First-principles data

1. bare ($\bar{1}$11) surface of monoclinic ZrO$_{2}$, O atom (bonded to C, and to Zr of the surface) of intact adsorbed HCOOH, surface coverage 0.75 nm⁻²: r2SCAN ΔSCF on r2SCAN+rVV10 geometries (remark: its lab check passed, but had no case like this; at best metastable, as a reacted form is lower) E$_{B}$(O 1s) (adsorbate-free surface E$_{vac}$ = 0, calibrated to one experimental line) 536.43 eV, ΔE$_{B}$(O 1s) relative to the substrate line 1.28 eV, initial-state part of BE(O 1s) − BE(substrate O 1s) 0.11 eV, final-state (screening) contribution to the O 1s binding energy shift from the substrate line 1.17 eV
2. α-cristobalite SiO$_{2}$(101) with 4.9 Q³ silanols/nm², O atom (in C6H20HfN3O3Zr; bonded to H and Zr; accepting an H bond from O) of the adsorbed product of the step Zr-O-H* + Hf(NMe2)4 → Zr-O-Hf(NMe2)3* + HNMe2 (earlier: ZrCl4 binds at O-H and loses Cl as HCl, then H2O replaces the grafted group's Cl with OH, releasing HCl (three times)), surface coverage 0.61 nm⁻²: r2SCAN ΔSCF on r2SCAN+rVV10 geometries (remark: its lab check passed, but had no case like this; the product may have lower forms) E$_{B}$(O 1s) (adsorbate-free surface E$_{vac}$ = 0, calibrated to one experimental line) 537.80 eV, ΔE$_{B}$(O 1s) relative to the substrate line -0.17 eV, initial-state part of BE(O 1s) − BE(substrate O 1s) 0.00 eV, final-state (screening) contribution to the O 1s binding energy shift from the substrate line -0.17 eV
3. a-HfO$_{2}$ (6.7 OH/nm²), O atom (in ClOS; bonded to S, and to Hf of the surface) of reacted SOCl2 (split into ClO2S (with O from the slab, on Hf) and Cl (on Hf)), surface coverage 0.84 nm⁻²: PBEsol ΔSCF on r2SCAN+rVV10 geometries (remark: its lab check passed, but had no case like this; one small patch, and a learned potential made the glass; other products may be lower) E$_{B}$(O 1s) (adsorbate-free surface E$_{vac}$ = 0, calibrated to one experimental line) 536.37 eV, ΔE$_{B}$(O 1s) relative to the substrate line 1.86 eV
4. a-Al$_{2}$O$_{3}$ (7.2 OH/nm²), surface O atom (bonded to H and 2 Al; donating an H bond to O; 2.5 Å below the adsorbate-free surface's top heavy atom) beside intact adsorbed SiH3Cl, surface coverage 0.90 nm⁻²: PBEsol ΔSCF on r2SCAN+rVV10 geometries (remark: its lab check passed, but had no case like this; one small patch, and a learned potential made the glass; the surface is metastable, as it has a lower form; a bond of the surface opens) E$_{B}$(O 1s) (adsorbate-free surface E$_{vac}$ = 0, calibrated to one experimental line) 537.85 eV, ΔE$_{B}$(O 1s) relative to the substrate line 1.80 eV
5. bare, unpassivated (100) TiN, O atom (in C8H10O2Ru; bonded to C, and to Ti of the surface; O-C 1.19 Å, O-surface Ti 2.24 Å) of the adsorbed product of the step Ru(dmbd)(CO)3 → Ru(dmbd)(CO)2* + CO* (dmbd = 2,3-dimethylbutadiene), surface coverage 0.86 nm⁻²: r2SCAN ΔSCF on r2SCAN+rVV10 geometries (remark: its lab check passed, but had no case like this; the product may have lower forms) O 1s binding energy (referenced to the Fermi level, calibrated to one measured line) 532.99 eV
6. a-InGaZnO$_{4}$ (6.9 OH/nm²), surface O atom (bonded to 2 Zn, and to Al of the adsorbate; 0.2 Å below the adsorbate-free surface's top heavy atom) beside the adsorbed product of the step O-AlCl2* + H2O → O-AlCl(OH)* + HCl (earlier: AlCl3 monomer binds at O-H and loses Cl as HCl), surface coverage 0.86 nm⁻²: PBEsol ΔSCF on r2SCAN+rVV10 geometries (remark: its lab check passed, but had no case like this; one small patch, and a learned potential made the glass; the surface is metastable, as it has a lower form; the product may have lower forms) E$_{B}$(O 1s) (adsorbate-free surface E$_{vac}$ = 0, calibrated to one experimental line) 534.91 eV, ΔE$_{B}$(O 1s) relative to the substrate line 0.26 eV
7. (110) surface of molybdenum with a 2×1 superstructure of oxygen in threefold hollows at half-monolayer coverage, surface O atom (bonded to 2 Mo, and to Hf of the adsorbate; 0.5 Å above the adsorbate-free surface's top heavy atom) beside the adsorbed product of the step HfCl4 → HfCl3* + Cl*, surface coverage 0.89 nm⁻²: PBEsol ΔSCF on r2SCAN+rVV10 geometries (remark: its lab check passed, but had no case like this; the product may have lower forms) O 1s binding energy (referenced to the Fermi level, calibrated to one measured line) 530.64 eV
8. 0.25 ML O(hcp)/Ru(0001)-(2×2), O atom (bonded to C, and to Ru of the surface; one of 2 alike) of intact adsorbed RuCpEt(CO)2, surface coverage 0.99 nm⁻²: RPBE ΔSCF on r2SCAN+rVV10 geometries (remark: its lab check passed, but had no case like this; at best metastable, as a reacted form is lower) O 1s binding energy (referenced to the Fermi level, calibrated to one measured line) 531.12 eV